First-principles data

| compound | case | method | remark | log10 of the uptake rate on Mo(110) over that on SiO2 (150 °C) | log10 of the uptake rate on Mo(110) over that on SiO2 (250 °C) | log10 of the uptake rate on Mo(110) over that on SiO2 (350 °C) |
|---|---|---|---|---|---|---|
| bare Mo(110) versus amorphous SiO2 with 4.1 OH per nm² | initial uptake of Mo(CO)6 after the inhibitor 2,2,6,6-tetramethyl-3,5-heptanedione (enol) (100 Pa; a layer with a one-molecule gap in each cell wherever it stays), precursor at 10 Pa | transition-state theory on r²SCAN+rVV10 (no better than guessing on published processes) | this method missed its lab check on sticking probabilities; first steps on ideal surfaces, not a film's selectivity; one patch of a glass that a learned potential made; the slab has a lower form; this approach missed its lab check on selectivity; uptake on Mo(110) may be too high; uptake on SiO2 is rough | 9.9 | 11.0 | 9.9 |